Q: What does r²SCAN+rVV10 give for the reaction B-C + H2O → B-OH + H-C of one molecule with one B-C bond in a-SiBCN containing 8 at.% H (Si28B24N54C8H10 cell) (at one 1.61 Å bond picked as typical, with the attacked B bonded to 2 N and 1 C, and the leaving C to 1 B and 3 Si at angles of 102°, 110° and 132° to the bond, at the transition state) (remark: the glass is a bond-switching model; other bonds change too; a higher saddle may lie on the way)?
A: The net atomic charge on the attacked B (Bader) is 2.31 e, the partial charge (Bader) on the leaving C is -2.64 e, the net atomic charge of the molecule's O from Bader analysis is -1.46 e and the q_Bader(transferred H) is 0.47 e.

Q: What does r²SCAN+rVV10 give for the reaction B-O + HCl → B-Cl + H-O of one molecule with one B-O bond in BPSG with an atomic ratio B:P:Si = 3:2:14 (modeled as Si28B6P4O75) (at one 1.36 Å bond picked as typical, with the attacked B bonded to 3 O, and the leaving O to 1 B and 1 Si at an angle of 137° to the bond, before the molecule comes) (remark: the glass is a bond-switching model)?
A: The net atomic charge on the attacked B (Bader) is 2.44 e and the partial charge (Bader) on the leaving O is -1.62 e.